DFT results

TASK predicts that silver interstitial close to the amorphous HfO2/amorphous In3GaZn2O8 interface (0.5 Å into the amorphous In3GaZn2O8 from interface 2, bonded to 4 O at charge +3, bonded to 3 O + 1 Zn at charge +1) (remark: one site in one model; shallow levels aren't counted; includes a wider rearrangement of the stack) has an equilibrium trap charge state with E_F at E_v of a-In3GaZn2O8 of 2 e and a q(E_F = E_CBM), a-In3GaZn2O8 of 1 e.
HISS gives oxygen-vacancy–hydrogen complex near the interface of an amorphous Al2O3 film on amorphous In3GaZn2O8 (z = 2.6 Å into amorphous In3GaZn2O8, with z = 0 at interface 1) (remark: one site in one model; shallow levels aren't counted; the passivant doesn't stay bonded at the defect; includes a wider rearrangement of the stack; its depth differs with its charge) an equilibrium trap charge state with E_F at E_v of a-In3GaZn2O8 of 3 e and a q(E_F = E_CBM), a-In3GaZn2O8 of 1 e.